Calculated properties

formula & symmetry & functional & remark & net magnetic moment [μB/atom] \\
\hline
rhombohedral Hf7Ir2N6 & R-3m & r²SCAN & - & 0.00 \\
tetragonal AgInGeS4 & I-4 & r²SCAN & - & 0.00 \\
rhombohedral Sc2Zr7O2N8 & R-3m & r²SCAN & - & 0.00 \\
LaAlN2 & I-42d & r²SCAN+D4 & - & 0.00 \\
tetragonal NaTa14Nb4S4 & P4/mmm & r²SCAN & - & 0.00 \\
rhombohedral KTi4N5 & R-3m & r²SCAN & - & 0.00 \\
ScMo2N4 & P63/mmc & r²SCAN & - & 0.00 \\
monoclinic cobalt pyrovanadate (Co2V2O7) & P21/c & r²SCAN & - & 0.00 \\
orthorhombic MnFe6Co4Al & Pmma & r²SCAN & - & 0.00 \\
Na4Cr5O10 & C2/m & r²SCAN+U & the magnetic order is undecided & 0.00 \\
tetragonal Y4V3SiO16 & P-4m2 & r²SCAN+U & the magnetic order is undecided & 0.04 \\
monoclinic VMoO2 & Pc & r²SCAN+U & - & 0.00 \\
Ga4Zr3O12 & C2/m & HSE06 & - & 0.00 \\
rhombohedral Li6SrMg4Si2Te2Se2 & R-3m & r²SCAN & - & 0.00 \\
TlGdSe2 & R-3m & r²SCAN & - & 0.00 \\
GaAlN2 & P3m1 & r²SCAN & - & 0.00 \\